Calculated properties

We ran HSE on an O vacancy near the interface of orthorhombic Hf0.5Zr0.5O2(100) on amorphous SiO2 (0.3 Å into the orthorhombic Hf0.5Zr0.5O2 from interface 2, at a site bonded to 1 Hf + 1 Si + 1 Zr) (remark: one site in one model; a metastable level; the defect moves or rebonds away from this site; this method missed its lab check; includes rebonding) and found that its vertical level above valence band of orthorhombic Hf0.5Zr0.5O2 (charge +1 to +2) is 2.81 eV, its lattice relaxation energy following the vertical +1 → +2 transition is 1.62 eV and its mass-weighted displacement ΔQ between charge states +2 and +1 is 7.4 amu^½ Å.